DFT results

crystal & space group & system & lab value & functional & remark & surface energy σ [J/m²] \\
\hline
LaMnSi2 & Cmcm & (001) surface, 6.0 Å film & - & RPBE & doubtful: it includes the strain energy of another functional's geometry & 1.2 \\
Pd$_{3}$Rb$_{2}$Se$_{4}$(010) surface & Fddd, #70 & 8.5 Å film & - & r2SCAN & - & 0.8 \\
ordered TiGe$_{0.5}$Si$_{1.5}$(001) surface & P2/c, #13 & 8.6 Å film & - & SevenNet-l3i5 (machine-learned potential) & - & 1.6 \\
MgZn3O4 & Cm & (010) surface, 8.2 Å film & - & PBE & - & 1.0 \\
ordered InP$_{0.5}$Sb$_{0.5}$(11$\bar{2}$0) surface & R$\bar{3}$m, #166 & 8.0 Å film & - & SevenNet-l3i5 (machine-learned potential) & - & 0.3 \\
chalcopyrite LiInTe2 & I-42d & (110) surface, 11.5 Å film & - & MACE-MPA-0+D3(BJ) (machine-learned potential) & - & 0.4 \\
Ni$_{2}$Pd$_{4}$Si$_{3}$(010) surface & Amm2, #38 & 15.9 Å film & - & PBEsol & - & 2.1 \\
Al$_{2}$Ga$_{3}$NP$_{4}$(11$\bar{2}$0) surface & R3m, #160 & 7.5 Å film & - & PBE & doubtful: it includes the strain energy of another functional's geometry & 0.6 \\
CoIrGeSi(100) surface & P2$_{1}$, #4 & 9.4 Å film & - & r2SCAN & - & 1.3 \\
MoWGeSi$_{3}$(010) surface & Amm2, #38 & 4.6 Å film & - & SevenNet-l3i5 (machine-learned potential) & - & 1.2 \\
cotunnite-type strontium hydride(001) surface & - & 14.4 Å film & - & RPBE & doubtful: it includes the strain energy of another functional's geometry & 0.4 \\
AgAu(10$\bar{1}$1) surface & R$\bar{3}$m, #166 & 10.1 Å film & - & EAM (force field) & - & 1.0 \\
Sn & Fm-3m & (110) surface, 5.1 Å film & Sn (I41/amd): mean surface energy 0.68 J/m² (at the melting point) & BLYP & doubtful: it includes the strain energy of another functional's geometry & 0.0 \\
layered perovskite TiLaKO$_{4}$(100) surface & - & 5.7 Å film & - & SevenNet-0 (machine-learned potential) & - & 0.8 \\
CuPt-ordered Ga2PAs & R3m & (11-20) surface, 3.9 Å film & - & PET-OMat-S (machine-learned potential) & - & 0.5 \\
wurtzite gallium nitride(10$\bar{1}$0) surface & - & 13.9 Å film & - & r2SCAN & doubtful: it includes the strain energy of another functional's geometry & 1.9 \\
ordered Ta$_{0.25}$Nb$_{0.75}$(110) surface & Fm$\bar{3}$m, #225 & 7.0 Å film & - & PBE & - & 2.2 \\
ordered Ga$_{0.8}$Al$_{0.2}$Sb(11$\bar{2}$0) surface & R3m, #160 & 6.5 Å film & - & PBE & doubtful: it includes the strain energy of another functional's geometry & 0.5 \\
monoclinic gallium oxide(100) surface & - & 6.0 Å film & - & revPBE+D3(BJ) & doubtful: it includes the strain energy of another functional's geometry & 0.8 \\
SnGeSb2Te5 & Cm & (010) surface, 12.4 Å film & - & LDA & doubtful: it includes the strain energy of another functional's geometry & 0.3 \\
D019 Co$_{3}$Mo(0001) surface & - & 8.2 Å film & - & EAM (force field) & - & 1.8 \\
wurtzite InN & P63mc & (11-20) surface, 5.3 Å film & - & PBE & doubtful: it includes the strain energy of another functional's geometry & 1.3 \\
PdSi (palladium monosilicide) & P4/nmm, #129 & (001) face, 5.0 Å film & - & PBE & - & 1.0 \\
ordered Ge$_{0.5}$Si$_{0.5}$O$_{2}$(100) surface & P$\bar{4}$2$_{1}$m, #113 & 8.7 Å film & - & revPBE & doubtful: it includes the strain energy of another functional's geometry & 0.6 \\
rutile hafnium oxide(001) surface & - & 6.4 Å film & - & PET-OMat-S (machine-learned potential) & - & 1.5 \\
TiVO4 & P-421m & (100) surface, 4.6 Å film & - & PBEsol & - & 0.8 \\
B20 nickel monosilicide(001) surface & P2$_{1}$3, #198 & 6.7 Å film & - & PBEsol & - & 1.1 \\
AgAl & R-3m & (11-20) surface, 4.4 Å film & - & PBEsol & - & 1.2 \\
In (indium) & Im$\bar{3}$m, #229 & (111) face, 8.6 Å film & In (phase not stated): mean surface energy 0.674 J/m² (high temperature, printed temperature unit doubtful) & LDA & doubtful: it includes the strain energy of another functional's geometry & 0.5 \\
beta-yttrium disilicate(110) surface & C2/m, #12 & 10.8 Å film & - & PBE & - & 0.9 \\
SiC (silicon carbide) & P3m1, #156 & (11$\bar{2}$0) face, 9.3 Å film & SiC (hexagonal, P63mc): mean surface energy 3 J/m² & PET-OMat-S (machine-learned potential) & - & 2.7 \\
cubic scandium nitride(001) surface & - & 6.8 Å film & - & WC & - & 1.4 \\